Simulation summary

## ordered LaTa$_{0.5}$Nb$_{0.5}$O$_4$ [C2]
r2SCAN results
average La-site bond length (8 nearest neighbors): 2.506 Å